Formula	Space group	Case	Method	Remark	Result
BaTa7O9	P4/mmm, no. 123	-	PET-OMAD-S (machine-learned potential)	without LO-TO splitting	highest zone-center phonon frequency 579 cm⁻¹
Ti2RuCoSb2	R3m, no. 160	constrained to the Ti2FeCoSb2 lattice	BEEF-vdW	-	calculated band gap 0.00 eV